DFT results

When Zn5In2S8 (hexagonal) is measured, the band gap is 2.84 eV. Within HSE06, monoclinic Zn₅In₂S₈ (P2) is found to have a calculated VBM–CBM gap of 2.7 eV.
When CdSnP2 (I-42d) is measured, the formation enthalpy is -89.8 kJ/mol. Within r²SCAN, chalcopyrite CdSnP₂ (I4̄2d) is found to have an enthalpy of formation of -0.2 eV/atom.
tetragonal ZnGa₂Te₄ (I4̄) (temperature: 300) was studied in Boltzmann equation in PET-MAD, on a structure that the potential relaxed and DFT didn't, where its average lattice thermal conductivity at room temperature from the Boltzmann transport equation with a machine-learned potential equals 6.22 W m-1 K-1, its MLIP-BTE lattice thermal conductivity κ_L in the best-conducting direction at room temperature equals 6.83 W m-1 K-1, its Boltzmann-transport lattice thermal conductivity κ_l along the poorest-conducting direction at room temperature from a machine-learned force field equals 5.91 W m-1 K-1, its κ_L,max/κ_L,min at room temperature (MLIP, BTE) equals 1.16, its direction-averaged LTC in the isotopically pure limit at room temperature (MLP-based phonon BTE) equals 6.40 W m-1 K-1 and its MLIP-BTE average phonon linewidth normalized by frequency at room temperature equals 0.80 %.
LiSrSbS3 (P21/c) was studied in r²SCAN, where its crystallographic density D_x equals 3.50 g/cm^3, its energy relative to competing phases equals 1 meV/atom and its cohesive energy of the solid equals 3.82 eV/atom.
rhombohedral BiSbTeSe₂ (R3m) was studied in r2SCAN, of the electrons alone, at long wavelengths, where its optical anisotropy Δn equals 1.129 and its refractive index n equals 4.581.
Within r2SCAN+rVV10, monoclinic Cu₂ZnGeTe₂S₂(101̄) surface (C2) is found to have a surface energy γ of 0.6 J/m^2.
monoclinic ScGa₃N₄ (Cm) was studied in ensemble Monte Carlo (on r2SCAN's valleys corrected by HSE06), where its transient electron drift velocity averaged over the initial 50 nm at 300 kV/cm equals 3.53 10⁷ cm/s and its electron drift velocity at 300 kV/cm equals 1.95 10⁷ cm/s.
orthorhombic V₃SiC (Cmcm) was studied in phonons alone in r2SCAN, at 300 K, where its conduction-electron mean free path at room temperature calculated with r2SCAN plus any correction for spin-orbit interaction equals 3.4 nm and its phonon contribution to the electrical resistivity at room temperature equals 48.93 uOhm cm.
Within r2SCAN+rVV10, trigonal ZnAlON (P3m1) is found to have an enthalpy of formation of -1.7 eV/atom.
ZrGeO4 (I41/a) was studied in r²SCAN, where its crystallographic density D_x equals 6.00 g/cm^3, its energy relative to competing phases equals -12 meV/atom and its cohesive energy of the solid equals 6.26 eV/atom.
TiP-type HfAs (P6₃/mmc) was studied in r2SCAN+rVV10, where its average volume per atom equals 20 Å^3/atom.
In experiments on BaCu2S2 (Pnma), the band gap is 2.3 eV (α). Within TASK, BaCu2S2 (Pnma) is found to have a calculated VBM–CBM gap of 1.9 eV.
cubic Al₄Bi₃As (P4̄3m) was studied in AMSET without the carriers' screening of phonons (r2SCAN's bands fitted to HSE06's, with spin-orbit coupling), where its Seebeck coefficient calculated with AMSET at 900 K and an electron concentration of 10¹⁹ cm⁻³ equals -116 uV/K and its 1/τ_POP (electrons, pure crystal, 900 K) equals 13.4 per ps.
Ba2In2O5 (Ima2) was studied in r²SCAN, where its max. principal κ_L (300 K, BTE, r2SCAN) equals 2.94 W m-1 K-1.
wolframite-type GaTaO₄ (P2/c) was studied in r2SCAN+U, where its lattice thermal conductivity along the a axis at room temperature from the Boltzmann transport equation with r2SCAN+U equals 9.91 W m-1 K-1, its κ_lat,b (300 K, BTE, r²SCAN+U) equals 6.91 W m-1 K-1, its c-axis lattice thermal conductivity at room temperature from the Boltzmann transport equation with r2SCAN+U equals 11.87 W m-1 K-1, its lattice thermal conductivity along the most conductive direction at room temperature (BTE, r2SCAN+U) equals 11.91 W m-1 K-1, its phonon mean free path at 50% cumulative lattice thermal conductivity at room temperature (BTE, r2SCAN+U) equals 38.6 nm and its average κ_L at room temperature without isotope scattering (r2SCAN+U, phonon BTE) equals 9.59 W m-1 K-1.
tetragonal Cu₂InAlSe₄ (I4̄) was studied in r2SCAN, at 300 K with vibrations, where its vibrationally corrected r²SCAN volume at room temperature equals 23.28 Å^3/atom.